Calculated properties

DFT (PBEsol) gives La2CuCoGe4 in Pm a lattice constant a of 4.286 Å, a lattice constant b of 4.230 Å, a lattice constant c of 8.676 Å, a density of 7.526 g/cm³, a mean distance to the nearest neighbour of 2.551 Å and a mean distance from Cu to its 5 nearest neighbours of 2.457 Å. r2SCAN+rVV10 gives NbMoS₂Se₂ in Imm2, orthorhombic a lattice constant a of 3.322 Å, a lattice constant b of 25.37 Å and a lattice constant c of 5.751 Å. DFT (PBEsol) gives Si at the C position (Si_C) in Cr₄GeC₂As in P6̄m2, hexagonal (site fraction 1/8) a lattice constant a of 3.016 Å, a lattice constant c of 11.46 Å, a mean distance from the doped site to its 6 nearest neighbours of 2.257 Å and a change in volume per atom of 3.753 %. r2SCAN meta-GGA predicts that C at the N position (C_N) (site 1 of 5) in Hf₃TiN₄ in C2/m, monoclinic (site fraction 1/24) has a lattice constant a of 10.01 Å, a lattice constant b of 4.477 Å, a lattice constant c of 8.944 Å, a mean distance from the doped site to its 6 nearest neighbours of 2.201 Å and a change in volume per atom of 0.327 %. r2SCAN meta-GGA gives Mn at the Ti position (Mn_Ti) in TiTaAlC in P6̄m2, hexagonal (site fraction 1/8) a lattice constant a of 3.051 Å, a lattice constant c of 13.81 Å, a mean distance from the doped site to its 3 nearest neighbours of 2.111 Å and a change in volume per atom of -0.594 %. r2SCAN meta-GGA predicts that Hf₂CSe in R3m, rhombohedral has a lattice constant a of 3.415 Å, a lattice constant c of 18.80 Å, a density of 11.76 g/cm³, a mean distance to the nearest neighbour of 2.409 Å and a shortest distance between two atoms of 2.264 Å. DFT (PBEsol) predicts that Cu at the Au position (Cu_Au) in La₂AuGe in P4/mmm, tetragonal (site fraction 1/8) has a lattice constant a of 3.625 Å, a lattice constant c of 7.665 Å, a mean distance from the doped site to its 8 nearest neighbours of 3.188 Å and a change in volume per atom of -0.547 %. r2SCAN meta-GGA predicts that Si at the Ga position (Si_Ga) in Zr₂Pt₂GaBi in I4̄2d, tetragonal (site fraction 1/4) has a lattice constant a of 6.354 Å, a lattice constant c of 12.65 Å, a mean distance from the doped site to its 4 nearest neighbours of 2.606 Å and a change in volume per atom of -0.333 %. r2SCAN meta-GGA predicts that Fe at the Ru position (Fe_Ru) in Ru₂Co₃Cu₅ in P6̄m2, hexagonal (dopant: Fe, 16.7%) has a lattice constant a of 2.565 Å, a lattice constant c of 20.62 Å, a mean distance from the doped site to its 12 nearest neighbours of 2.546 Å and a change in volume per atom of -0.647 %. r2SCAN meta-GGA predicts that Zr₆TiC₇ in R3̄m, rhombohedral has a lattice constant a of 3.300 Å and a lattice constant c of 56.41 Å. DFT (PBEsol) gives In5AlAs2Sb4 in Pmm2 a lattice constant a of 5.485 Å, a lattice constant b of 5.799 Å and a lattice constant c of 9.261 Å. r2SCAN meta-GGA gives In at the Fe position (In_Fe) (next to 3 Fe and 5 Si) in Fe₁₁Si₅ in Pm3̄m, cubic (dopant: In, 4.55%) a lattice constant a of 5.678 Å, a mean distance from the doped site to its 8 nearest neighbours of 2.647 Å and a change in volume per atom of 7.947 %. DFT (PBEsol) predicts that Fe₃Al₄ in C2/m, monoclinic has a lattice constant a of 9.996 Å, a lattice constant b of 7.431 Å, a lattice constant c of 7.667 Å and a β of the conventional cell of 106.3 °. r2SCAN meta-GGA predicts that Mg₂Ag₂In in P4/mbm, tetragonal has a lattice constant a of 7.562 Å, a lattice constant c of 3.457 Å, a density of 6.371 g/cm³, a mean distance to the nearest neighbour of 2.818 Å and a shortest distance between two atoms of 2.787 Å. r2SCAN meta-GGA predicts that Mn substituting for Cu in TaCuAl6 in P4/mmm (1 in 4) has a lattice constant a of 3.869 Å, a lattice constant c of 8.033 Å, a mean distance from the doped site to its 12 nearest neighbours of 2.676 Å and a change in volume per atom of -1.220 %. DFT (PBEsol) predicts that Rh₂NiAl in P4/mmm, tetragonal has a lattice constant a of 4.074 Å and a lattice constant c of 3.027 Å. r2SCAN meta-GGA gives MgCu₂SnSe₄ in Pmn2₁, orthorhombic a lattice constant a of 8.168 Å, a lattice constant b of 7.025 Å and a lattice constant c of 6.702 Å. r2SCAN meta-GGA predicts that HgZn₅S₃Se₃ in Pmm2, orthorhombic has a lattice constant a of 3.949 Å, a lattice constant b of 3.964 Å and a lattice constant c of 16.94 Å. r2SCAN meta-GGA predicts that Al at the Cu position (Al_Cu) (4-fold site) in α-Cu₃V₂O₈ in P1̄, triclinic (site fraction 1/6) has a lattice constant a of 5.504 Å, a lattice constant b of 4.901 Å, a lattice constant c of 6.379 Å, a mean distance from the doped site to its 4 nearest neighbours of 1.883 Å and a change in volume per atom of -4.605 %. r2SCAN meta-GGA predicts that Cd at the Al position (Cd_Al) (13-fold site) in Ti₆Ir₇Al₁₆ in Fm3̄m, cubic (site fraction 1/16) has a lattice constant a of 12.14 Å, a mean distance from the doped site to its 13 nearest neighbours of 2.905 Å and a change in volume per atom of 1.472 %. r2SCAN meta-GGA gives Sc₃Cu₄Si₄ in C2/m, monoclinic a lattice constant a of 7.507 Å, a lattice constant b of 13.03 Å and a lattice constant c of 3.941 Å. r2SCAN meta-GGA predicts that Te at the S position (Te_S) (next to 1 In, 1 Mg and 2 Sc) in MgScInS₄ in Imma, orthorhombic (site fraction 1/16) has a lattice constant a of 7.608 Å, a lattice constant b of 7.611 Å, a lattice constant c of 10.84 Å, a mean distance from the doped site to its 4 nearest neighbours of 2.812 Å and a change in volume per atom of 2.562 %. r2SCAN meta-GGA gives Ti substituting for Hf (14-fold site) in Hf3P in I-4 (4.17% Ti) a lattice constant a of 10.70 Å, a lattice constant c of 5.265 Å, a mean distance from the doped site to its nearest neighbour of 2.624 Å and a change in volume per atom of -0.665 %. r2SCAN meta-GGA gives HfPtNiIn in F4̄3m, cubic a lattice constant a of 6.427 Å, a density of 13.69 g/cm³, a mean distance to the nearest neighbour of 2.783 Å and a shortest distance between two atoms of 2.783 Å.